Simulation summary

A Zn_{Pd} center in Ni3PdGeSi3 [R3] (1 in every 4 substituted) was studied in OFR2 (remark: doubtful: it includes the strain energy of another functional's geometry), where its ΔE_sub equals 2.0 eV. Within BEEF-vdW, a Bi_{Mo} center (3-fold site) in MoHfCN [P31m] (1 in every 9 substituted) (remark: doubtful: it includes the strain energy of another functional's geometry) is found to have a ΔE_sub of 2.4 eV. Within vdW-DF2, a Ni_{Au} center (site 5 of 6) in Ag2Au10La [P-1] (1 in every 20 substituted) (remark: doubtful: it includes the strain energy of another functional's geometry) is found to have a ΔE_sub of 0.8 eV. Within DFT-PBEsol, a Cl_{S} center (site 1 of 4) in CrCsP2S7 [C2] (1 in every 28 substituted) is found to have a ΔE_sub of 0.4 eV. Cu substituting for Ti in TiRh3 [Pm-3m] (1 in 8) was studied in hybrid DFT (HSE06) (remark: doubtful: it includes the strain energy of another functional's geometry), where its ΔE_sub equals 3.7 eV. Within AM05, an In_{Ni} center in L12 trinickel silicide (1 in every 24 substituted) (remark: doubtful: it includes the strain energy of another functional's geometry) is found to have a ΔE_sub of 2.1 eV. Within BEEF-vdW, a Pd_{Cu} center in CuCo2Hf3 [P4/mmm] (1 in every 4 substituted) (remark: doubtful: it includes the strain energy of another functional's geometry) is found to have a ΔE_sub of -1.1 eV. A Pt_{Pd} center in NiPdSr2As4 [Pm] (1 in every 4 substituted) was studied in DFT-PBEsol, where its ΔE_sub equals -0.1 eV. Within PET-OMat-S (machine-learned potential), a Ga_{Cu} center (site 1 of 2) in enargite Cu3AsS4 (1 in every 12 substituted) is found to have a ΔE_sub of -0.2 eV. Within MACE-MPA-0 (machine-learned potential), an In_{Ag} center (site 4 of 5) in Al3Ag5 [R3m] (1 in every 20 substituted) is found to have a ΔE_sub of 0.2 eV. An Al_{B} center in Ir2SrB2 [Fddd] (1 in every 12 substituted) was studied in PET-OMat-S (machine-learned potential), where its ΔE_sub equals 0.5 eV. Zn substituting for Pd in SrRhPdP2 [I-4m2] (1 in 5) was studied in DFT-PBEsol, where its ΔE_sub equals 0.9 eV.